First-principles data

When the Cu–Nb pair (neutral atoms, isolated) (lowest-energy electronic solution found, vs. two non-interacting atoms) is calculated with scalar-relativistic Hartree-Fock (remark: not checked against measurements), the interaction potential at an internuclear distance of 0.7 Å is 554.5 eV, the interaction potential at an internuclear distance of 0.8 Å is 315.8 eV, the interaction potential at an internuclear distance of 0.9 Å is 189.3 eV, the interaction potential at an internuclear distance of 1 Å is 117.7 eV, the interaction potential at an internuclear distance of 1.1 Å is 74.57 eV and the interaction potential at an internuclear distance of 1.2 Å is 47.88 eV. When (cyclopentadienyl)tris(dimethylamido)hafnium adsorbed on a full inhibitor layer of CF3COOH (bound by CF3COOH + NH2* → C2O2F3* + NH3; 3.4 per nm²), less one molecule per cell, on a-Si3N4 with 4.3 NH2/nm² and 4.3 NH/nm² (lateral cell area 1.16 nm², under 10 Pa of gas) is calculated with transition-state theory on r2SCAN+rVV10 (remark: not checked against measurements; one patch of a glass that a learned potential made; the slab has a lower form; with estimated vibrations), the log₁₀ of the equilibrium fractional surface coverage of the undissociated molecule at 250 °C, reactions excluded is -6.2. We ran a collision-limit estimate on ωB97M(2)//PBE0-D3(BJ) on the gas-phase reaction MoO2Br2 → MoO2Br + Br (remark: not checked against measurements) and found that its log10 of an upper bound on the high-pressure rate constant in s⁻¹ at 200 °C is -21.7, its log10 of an upper bound on the high-pressure rate constant in s⁻¹ at 300 °C is -14.9 and its log10 of an upper bound on the high-pressure rate constant in s⁻¹ at 400 °C is -10.1. We ran r2SCAN meta-GGA on Ge (Fd-3m, no. 227) (under uniaxial tension along [211], all other stress components relaxed) and found that its true stress σ at a tensile strain of 15% is 13.6 GPa, its true stress σ at a tensile strain of 17.5% is 14.3 GPa, its true stress σ at a tensile strain of 20% is 14.5 GPa and its true stress σ at a tensile strain of 22.5% is 14.1 GPa.